W2Mn2Al11 [P-1]
functional: r2SCAN
site magnetic moment (max.): 1.45 Bohr magnetons
Js: 0.00 T
abs(P(EF)): 0.0 %
ferromagnetic stabilization energy relative to the lowest competing magnetic order: -34 meV per magnetic atom